Calculated properties

Task: estimate the r²SCAN on r²SCAN+rVV10 geometries result for reacted SiH4 (split into SiH3 (on O) and H (on Ga)) on bare, unpassivated amorphous InGaZnO4 (areal coverage of 0.86 per square nanometer) (remark: one small patch, and a learned potential made the glass; other products may be lower).
Answer: vacuum level (VL) shift due to the adsorbate, referenced to the adsorbate-free surface -0.04 eV

Experimentally, HfTe2 (P-3m1) has a = 3.95, c = 6.66 Å (hexagonal).
Q: What does PBEsol give for 1T-HfTe2 [P-3m1] (remark: without dispersion, so weakly bound layers or chains may lie too far apart; the lattice has imaginary phonons at 295 K in one or more functionals)?
A: The cell length a is 3.876 Å and the unit-cell edge length c is 6.635 Å.

Q: What does transition-state theory on r²SCAN+rVV10 give for the reaction O-H* + HfCl4 → O-HfCl3* + HCl at a full inhibitor layer of (dimethylamino)trimethylsilane (bound by SiMe3(NMe2) + H* → SiC3H9* + C2H7N; 2.8 per nm²) on amorphous SiO2 film surface with an areal OH density of 4.1/nm² (surface cell area 1.45 nm², p = 10 Pa) (remark: not checked against measurements; one patch of a glass that a learned potential made; the slab has a lower form; with estimated vibrations)?
A: The log10 of the site-normalised net rate (s⁻¹) at 150 °C, parallel reactions not considered is -9.5, the log10 of the site-normalised net rate (s⁻¹) at 250 °C, parallel reactions not considered is -7.9 and the log10 of the site-normalised net rate (s⁻¹) at 350 °C, parallel reactions not considered is -6.8.

Task: estimate the r²SCAN+rVV10 result for Al 2-atom cluster supported on TiN(111) with a complete NH layer occupying the next layer of N sites (energetically best mounded or standing shape) (remark: an idealized termination).
Answer: shortest Al-Al internuclear distance in the cluster 2.72 Å, closest contact with a surface N atom 1.91 Å, Hirshfeld-partitioned net spin moment on the supported cluster 0.1 μ_B and metal–support adhesion energy of the whole cluster, with the free cluster held in its adsorbed shape (positive if bound) 3.71 eV

Task: estimate the rev-vdW-DF2 result for an adlayer of CH on W(110) (1.14 nm² cell).
Answer: work function Φ at 7.0 nm⁻² 4.32 eV, mean net charge per adsorbate from Bader analysis, coverage 7.0 per nm² -0.99 e, work function Φ at 8.8 nm⁻² 4.41 eV, mean net charge per adsorbate from Bader analysis, coverage 8.8 per nm² -0.95 e, work function Φ at 10.5 nm⁻² 4.44 eV and mean net charge per adsorbate from Bader analysis, coverage 10.5 per nm² -0.92 e

Q: What does PBE0-D3(BJ)//ωB97X-D3(BJ) give for the gas-phase dissociative electron attachment e⁻ + TiCl3(NHMe) → TiCl3⁻ + NHMe (remark: not checked against measurements)?
A: The E_th (thermochemical, 0 K) is 1.10 eV.

Task: estimate the r²SCAN with HSE06 band edges result for interstitial Ru in cubic BAs [F-43m] (remark: a lower state may be missing).
Answer: highest stable charge state 1 e and lowest thermodynamically stable charge state -1 e

Task: estimate the HSE06 on r²SCAN geometries result for interstitial K in amorphous GeO2 (q = +1, midgap Fermi level, mean over the most stable site in each supercell) (remark: not checked against measurements; a learned potential made the glass).
Answer: solution energy relative to a free potassium atom -4.80 eV

Task: estimate the rev-vdW-DF2 result for the elementary step SiH2(CH3)2* + * → SiH2CH3* + CH3* on Ir(111) (remark: this method missed its lab check; it probably has a faster way to split; no saddle was found on the path; a reactant or product has no intact minimum; further bonds break past the saddle).
Answer: E_max(proposed path) − E(gas-phase reactant) -0.31 eV

Task: estimate the PBEsol + transition-state theory with r²SCAN vibrations result for the Cu adatom on Al/Cu-terminated C2/m CuAl(20-1) (top atoms shifted to the lowest form found in the cut's own cell, cell with β = 125°) (remark: the same calculation in r2SCAN missed its lab check on pure metals' adatoms; this form of the face wouldn't be stable in equilibrium).
Answer: log10 of the in-plane defect diffusivity perpendicular to [0-10] in cm²/s at 300 °C -12.4, decimal logarithm of the thickness-weighted surface mass diffusivity δD in cm³/s at 100 °C, across [0-10], in the stoichiometric crystal -35.8, decimal logarithm of the thickness-weighted surface mass diffusivity δD in cm³/s at 300 °C, across [0-10], in the stoichiometric crystal -26.1 and decimal logarithm of the thickness-weighted surface mass diffusivity δD in cm³/s at 400 °C, across [0-10], in the stoichiometric crystal -23.4

Task: estimate the r2SCAN result for a Na(Al) center in zinc-blende AlP.
Answer: Q_Bader(Na), q = -2 0.78 e

Task: estimate the optB88-vdW//rev-vdW-DF2 result for Ru(EtCp)2 adsorbed on Ru(0001) precovered with 3.8 NH per nm² (1.59 nm² cell) (remark: the same calculation in rev-vdW-DF2 missed its lab check on clean surfaces).
Answer: adsorption energy E_ads (negative = bound) -1.05 eV and adsorption energy relative to that on the clean surface (positive = destabilized) 0.41 eV

Q: What does BEEF-vdW on rescaled rev-vdW-DF2 geometries give for the Al/Rh-terminated (110) face of RhAl with one arsenic atom substituted at a top-layer aluminum site (remark: the same calculation in rev-vdW-DF2 missed its lab check on pure metals)?
A: The substitution energy of As for Al (As referenced to gas-phase AsH3 minus 3/2 H2, Al to solid Al) is -0.24 eV and the seg. energy (ref. like site at depth 4.3 Å, negative favors this site) is -2.17 eV.

Task: estimate the r2SCAN result for C at the coincidence interface of Rh(111) with N-terminated WC-type TaN(0001) (one solute atom per 1.00 nm², matched at 16:13 surface cells, rotated by 13.9°, TaN strained by 1.5% and 1.5%) (remark: this method missed its lab check; an idealized interface, with no sites tried inside the TaN; the host has moments that may be an artifact; the fracture surfaces are metastable).
Answer: Δ(2γ_int) per solute atom in the Rice-Wang model, solute on the TaN fracture surface (negative = embrittling) 0.55 eV and solute-induced change in the work of separation per unit area, with the solute left on the TaN fracture surface 0.09 J m-2

Q: What does a collision-limit estimate on r²SCAN-D4//PBE0-D3(BJ) with Lindemann falloff give for the gas-phase reaction Al(N(CH3)2)(C2H5)2 → Al(N(CH3)2)(C2H5)(CH2) + CH3 (remark: not checked against measurements)?
A: The lg(k_upper / s⁻¹) at 300 °C, 100 Pa of N2 is -9.2.

Q: What does transition-state theory on r²SCAN-D4//PBE0-D3(BJ) give for the gas-phase reaction NiF2 + SiH4 → NiHF + SiH3F (remark: not checked against measurements; oxidative addition wasn't searched)?
A: The log10 of the effective first-order rate constant in s⁻¹ for 100 Pa of coreactant at 200 °C is 4.5, the log10 of the effective first-order rate constant in s⁻¹ for 100 Pa of coreactant at 300 °C is 4.4 and the log10 of the effective first-order rate constant in s⁻¹ for 100 Pa of coreactant at 400 °C is 4.4.

Q: What does r²SCAN molecular dynamics give for one impact of a neutral 30 eV Ar atom on graphite(0001) (incident along the normal, aimed at a point 0.1 Å from the highest C atom, on a line that passes 0.10 Å from C at the top and 1.36 Å from C at the top, slab at 0 K, depths below the host's highest atom, negative above it) (remark: one trajectory, not a mean)?
A: The projectile's kinetic energy 67.8 fs into the simulation is 2.45 eV, the projectile's kinetic energy 83.1 fs into the simulation is 5.30 eV, the projectile's kinetic energy 95.7 fs into the simulation is 5.77 eV and the projectile's kinetic energy 108 fs into the simulation is 5.79 eV.

Q: What does PBE0-D3(BJ)//ωB97X-D3(BJ) give for the gas-phase ligand exchange Pt(acac)2 + Si2H6 → PtH(acac) + CH3C(O)CHC(CH3)OSiH2SiH3 (acac: acetylacetonate) (remark: not checked against measurements)?
A: The singlet TS enthalpy at 298 K with respect to the isolated reactants (step 1 of 2) is 90.3 kJ mol⁻¹.

Task: estimate the HSE06 ΔSCF result for an O atom (bonded to 4 Al at 1.81 to 2.01 Å; 5.8 Å into the amorphous Al2O3 from the interface) in a stack of Al2O3/As-terminated In0.5Ga0.5As(001) (remark: atoms' shifts narrowly missed their lab check; one small model of the interface; the alloy is an ordered stand-in).
Answer: O 1s binding energy shift relative to the average inside the amorphous Al2O3 0.62 eV

Q: What does r²SCAN+rVV10 give for vacancy-compensated Lu-doped Pca2₁ ZrO2, Lu on 6.25% of cation sites and vacancies on 1.56% of O sites ((001)-oriented film, ε = -2% (biaxial), one Zr30Lu2O63 special quasirandom structure, monodomain, x1 along the long cell axis, x3 along P referenced to fluorite) (remark: not checked against measurements; functionals disagree widely)?
A: The piezoelectric coefficient e33 is -0.83 C/m2.

Q: What does r2SCAN give for a Fe(i) center in monoclinic Ga2O3 (remark: a lower state may be missing)?
A: The unpaired electron number in the q = +5 state is 3, the unpaired electron number in the q = +4 state is 2, the unpaired electron number in the q = +3 state is 5, the unpaired electron number in the q = +2 state is 4, the unpaired electron number in the q = +1 state is 3 and the local magnetic moment on the Fe atom in charge state +5, within its PAW sphere is 2.57 μ_B.

Q: What does scalar-relativistic r²SCAN give for a single gas-phase pair of neutral B and Au atoms (Φ = V/V_C, with V_C the bare-nucleus Coulomb repulsion, lowest electronic state found) (remark: not checked against measurements)?
A: The screening function at an interatomic distance of 0.5 Å is 0.0556, the screening function at an interatomic distance of 0.6 Å is 0.0381, the screening function at an interatomic distance of 0.7 Å is 0.0260, the screening function at an interatomic distance of 0.8 Å is 0.0173, the screening function at an interatomic distance of 0.9 Å is 0.0113 and the screening function at an interatomic distance of 1 Å is 0.00735.

Task: estimate the r²SCAN+rVV10 with HSE06 band edges result for a Ge(As) center in zinc-blende InAs (dopant-favourable growth limit, (Δμ_Ge, Δμ_As) = (0, -0.72) eV with respect to the elements) (remark: not checked against measurements).
Answer: energy of formation for net charge 0 with the electron chemical potential at the VBM 0.93 eV, energy of formation for net charge -1 with the electron chemical potential at the VBM 1.04 eV and defect formation energy E^f for a mid-gap Fermi level 0.83 eV

Task: estimate the transition-state theory on HSE06-D3(BJ)//r²SCAN+rVV10 with a ωB97M-V cluster correction result for the reaction H2O(g) → OH* + H* (dissociative adsorption) at two bonded surface atoms (bare Si and bare Si) on H-terminated Si(110) except at the reaction site (lateral cell area of 1.25 nm²) (remark: r2SCAN+rVV10 missed its lab check on barriers).
Answer: log₁₀ of the first-order rate constant for reaction from the adsorbed state, in s⁻¹, at 800 °C 10.0 and log₁₀ of the first-order rate constant for reaction from the adsorbed state, in s⁻¹, at 1000 °C 10.5